Calculated properties

Within PBE+D3(BJ), Sn₄S₃Se₅ [#8] (under biaxial strain of +2% in the (100) plane) (remark: doubtful) is found to have a hole conductivity effective mass (directional harmonic mean) of 0.687 m_0. Within GFN1-xTB (tight binding), 10H-SiC [#156] (+2% strain applied along the [0001] axis) is found to have a hole conductivity effective mass (directional harmonic mean) of 1.007 m_0, an energy difference ΔE with respect to the unstrained lattice of 5.834 meV per atom and a tension-positive uniaxial stress of 8.218 GPa. When unstrained SiC (alpha, wurtzite, P63mc) is measured, the hole mass is 1 m_e (300 K). HfSiO₄ [#216] was studied in DFT-PBE (remark: doubtful), where its hole conductivity effective mass (directional harmonic mean) equals 1.998 m_0. Within DFT-PBE, Si₂CN₄ [#41] (under biaxial strain of +1.2% in the (001) plane) (remark: doubtful) is found to have a hole conductivity effective mass (directional harmonic mean) of 1.944 m_0. HfTiO4 [I-4m2] (+2.25% shear strain between [110] and [001]) was studied in rSCAN (remark: doubtful), where its hole conductivity effective mass (directional harmonic mean) equals 2.574 m_0. Within rev-vdW-DF2, ZrGe₄SiN₈ [#12] is found to have a hole conductivity effective mass (directional harmonic mean) of 0.357 m_0. Si₃Ge₃N₈ [#9] (shear strain of +1.8% between the [001] and [010] directions) was studied in DFT-PBEsol (remark: doubtful), where its hole conductivity effective mass (directional harmonic mean) equals 1.484 m_0. Within DFT-PBE, SnHfGe₂O₈ [#82] (remark: doubtful) is found to have a hole conductivity effective mass (directional harmonic mean) of 4.659 m_0. Within DFT-PBE, SnZn₂GeO₆ [#146] (under biaxial strain of +0.75% in the (0001) plane) is found to have a hole conductivity effective mass (directional harmonic mean) of 2.818 m_0, an energy difference ΔE with respect to the unstrained lattice of 1.255 meV per atom and a mean in-plane stress (negative in compression) of 2.657 GPa. Within PBEsol+D3(BJ), GaScO₃ [#155] (under an applied pressure of 8 GPa) (remark: doubtful) is found to have a hole conductivity effective mass (directional harmonic mean) of 2.403 m_0. cubic perovskite GeTiO₃ was studied in DFT-r2SCAN (remark: doubtful), where its hole conductivity effective mass (directional harmonic mean) equals 1.436 m_0. ZnMg₂O₃ [#12] (under biaxial strain of -3% in the (001) plane) was studied in PBE+D3(BJ) (remark: doubtful), where its hole conductivity effective mass (directional harmonic mean) equals 1.459 m_0. Within DFT-PBEsol, SnHfSrBaO₆ [#47] (-0.8% strain applied along the [010] axis) (remark: doubtful) is found to have a hole conductivity effective mass (directional harmonic mean) of 1.143 m_0. YScInN3 [Cm] (+3% shear strain between [001] and [010]) was studied in DFT-PBEsol, where its hole conductivity effective mass (directional harmonic mean) equals 0.455 m_0, its energy difference ΔE with respect to the unstrained lattice equals 4.159 meV per atom and its shearing stress equals 3.483 GPa. Within DFT-PBEsol, CaHfTa2O8 [P2] is found to have a hole conductivity effective mass (directional harmonic mean) of 2.410 m_0. Within mBJ, Hf2PbSiO8 [I-4m2] (remark: doubtful) is found to have a hole conductivity effective mass (directional harmonic mean) of 1.691 m_0.